Calculated properties

monoclinic Bi$_{6}$FeP$_{2}$O$_{14}$F$_{2}$ (C2/c) / r2SCAN+U / magnetization M: 0.00 Bohr magnetons per atom
cubic SrLa$_{2}$O$_{4}$ (Fd$\bar{3}$m) / r2SCAN meta-GGA / DOS effective mass m$_{d}$* of the conduction band: 0.52 m_0 / conduction-band effective DOS at room temperature: 9.3e+18 cm⁻³ / energy offset of the second conduction band from the first: 0.10 eV / hole effective mass m$_{h}$*: 4.4 m_0 / hole density-of-states effective mass: 9.4 m_0 / valence band effective density of states N$_{v}$ at room temperature: 7.2e+20 cm⁻³